Calculated properties

scandium palladium arsenide ScPd4As2 (space group P42/mnm), (001) surface, 10.0 Å thick film | DFT (LDA) (remark: doubtful: it includes the strain energy of another functional's geometry) | surface energy 1.5 J/m²
Ga3Al2N2P3(100) surface (space group I-4m2), 5.4 Å thick film | MACE-MPA-0 (machine-learned potential) (remark: doubtful: the cells may differ in a second way, such as a distortion that only some of them made, so their differences needn't come from the stated change) | surface energy 0.9 J/m²
niobium palladium silicide Nb2PdSi2 (space group P4/mbm), (100) surface, 15.9 Å thick film | SevenNet-l3i5 (machine-learned potential) | surface energy 1.8 J/m²
Pt2ZnGa2 (space group P4/mbm), (100) surface, 6.9 Å film | PET-OMat-S (machine-learned potential) | surface energy 1.2 J/m²
tantalum tungsten titanium carbide Ta2WTiC4 (space group I-4m2), (100) surface, 4.4 Å thick film | r²SCAN+SOC (remark: doubtful: it includes the strain energy of another functional's geometry) | surface energy 1.7 J/m²
copper germanide Cu8Ge (space group I4/mmm), (100) surface, 15.3 Å thick film | DFT (PBEsol) | surface energy 1.7 J/m²
titanium vanadium germanide TiVGe (space group I4/mmm), (001) surface, 6.9 Å thick film | DFT (PBEsol) | surface energy 1.8 J/m²
intermetallic Cr2Mn(10-10) surface (space group P-3m1), 10.2 Å thick film | vdW-DF3-opt1 (remark: doubtful: it includes the strain energy of another functional's geometry) | surface energy 3.5 J/m²